{"compound": "CdHg3STe3", "space_group": "Amm2", "system": "As substituting for S, 1 in 4", "method": "DFT (PBEsol)", "substitution energy [eV]": 0.99}
{"compound": "Mg6ZnGa", "space_group": "Fmmm", "system": "Sn atom occupying a Mg lattice site (Sn_Mg) (next to 2 Ga, 8 Mg and 2 Zn), 1 in 24", "method": "DFT (PBEsol)", "remark": "doubtful: it relaxed to a cell whose proportions differ from the given one's by over 8%", "substitution energy [eV]": -0.21}
{"compound": "Th5Pb4", "space_group": "P63/mcm", "system": "Bi atom occupying a Pb lattice site (Bi_Pb) (8-fold site), 1 in 16", "method": "r2SCAN+SOC", "remark": "doubtful: it includes the strain energy of another functional's geometry", "substitution energy [eV]": -0.43}
{"compound": "Sr2CrNbO6", "space_group": "C2/m", "system": "S substituting for O (5-fold site), 1 in 18", "method": "DFT (PBEsol)", "remark": "not the ground state", "substitution energy [eV]": 4.09}